Calculations on rhombohedral LaCaPTe(11-20) surface (R3m) (10.8 Å thick) with DFT (PBEsol) yield an ionization potential of 3.8 eV.
With DFT (r2SCAN), we obtain for trigonal Mo2TiSiC4(11-20) surface (P3m1) (6.6 Å thick) an ionization potential of 4.3 eV.
Calculations on the (100) surface of NaBTiO4 (I-4) (7.4 Å film) with DFT (r2SCAN) yield an ionization potential of 5.4 eV.
With DFT (r2SCAN), we obtain for the (001) surface of EuMoO4 (I41/a) (5.8 Å film) an ionization potential of 3.6 eV.
With hybrid DFT (HSE06), we obtain for the (110) surface of Cs2RuCl6 (Fm-3m) (7.2 Å film) an ionization potential of 6.9 eV.
With HSE12, we obtain for a neutral Sn vacancy in a sheet of Sn2PtS6 (27-atom cell) an ionization potential of 6.5 eV.
Calculations on orthorhombic CuGeNO(010) surface (Pmc21) (20.2 Å thick) with SOGGA yield an ionization potential of 5.3 eV.
With DFT (LDA), we obtain for a sheet of monoclinic ordered GeSe0.75Te0.25 (P21/m) (2-layer-thick film) an ionization potential of 4.4 eV.
Calculations on the (010) surface of HPbOI (Pnma) (8.3 Å film) with DFT (r2SCAN) yield an ionization potential of 5.6 eV.
With TM, we obtain for a sheet of In2SSe2 (C2/m) (2 layers) an ionization potential of 6.2 eV.
Calculations on the (001) surface of weissbergite (TlSbS2) (P-1) (11.2 Å film) with hybrid DFT (HSE06) yield an ionization potential of 5.6 eV.
Calculations on the (001) surface of CoGeO3 (C2/c) (4.9 Å film) with DFT (PBEsol) yield an ionization potential of 5.4 eV.
Calculations on orthorhombic BeRbF3(001) surface (P212121) (12.5 Å thick) with SCAN+rVV10 yield an ionization potential of 7.7 eV.
Calculations on the (010) surface of Ta2VO6 (C2/m) (7.4 Å film) with TM yield an ionization potential of 3.2 eV.
With HSE06+D3(BJ), we obtain for a sheet of monoclinic Pt3Se4Te2 (Cm) (2-layer-thick film) (remark: doubtful) an ionization potential of 4.5 eV.
Calculations on orthorhombic ordered PbSe0.6Te0.4(010) surface (Immm) (12.5 Å thick) with DFT (r2SCAN) yield an ionization potential of 4.6 eV.